TASK gives substitutional tin (Sn_Ga) with additional hydrogen near the a-Al2O3/a-InGa3Zn2O8 heterointerface (6.3 Å into the a-InGa3Zn2O8 from interface 1) (remark: one site in one model; one charge is only metastable; includes a wider rearrangement of the stack; its depth differs with its charge; the same calculation in HSE06 missed its lab check) a transition level above valence band of amorphous InGa3Zn2O8 (+2/+1) of 3.97 eV.

DFT-HSE06 predicts that near-interface oxygen vacancy in a-HfO2/a-InGa3Zn2O8 (at a depth of 2.5 Å in amorphous InGa3Zn2O8 from interface 1, with 2 Ga and 1 In nearest neighbors) (remark: one site in one model; a metastable level; the glass itself may hold the carrier; not converged with the cell's size; this method missed its lab check) has a transition level above valence band of amorphous InGa3Zn2O8 (+1/0) of 2.32 eV, a transition level below conduction band of amorphous InGa3Zn2O8 (+1/0) of 0.54 eV, a transition level above valence band of amorphous HfO2 (+1/0) of 1.84 eV and a transition level below conduction band of amorphous HfO2 (+1/0) of 3.72 eV.